First-principles data

At the rev-vdW-DF2 level, the band of the bend of CH bonded to two C and Ru (mixed with the C-C stretch of CH bonded to two C and Ru; the highest in wavenumber of 6 such; 2 modes per cell) at the reacting site before the step O-Ru(C5H5)(CO)2* + H2O → O-Ru(OH)(CO)2* + CpH (earlier: RuCpEt(CO)2 binds at O-H and loses Et as C2H6) on α-cristobalite SiO2(101) surface with 4.9 single silanol groups per nm² (1.6 nm² supercell) (remark: not checked against measurements) shows a per-cell infrared absorption intensity for light polarized normal to the surface of 6.1 km/mol.